First-principles data

| Formula | System | Method | P–F nearest-neighbour bond length for charge +5 [Å] | P–F nearest-neighbour bond length for charge +3 [Å] | P–F nearest-neighbour bond length for charge +1 [Å] | P–F nearest-neighbour bond length for charge 0 [Å] | P–F nearest-neighbour bond length for charge -1 [Å] | P–Y nearest-neighbour bond length for charge -3 [Å] |
|---|---|---|---|---|---|---|---|---|
| orthorhombic YF3 | P_i | HSE06 hybrid DFT | 1.59 | 1.64 | 1.77 | 1.76 | 1.72 | 2.73 |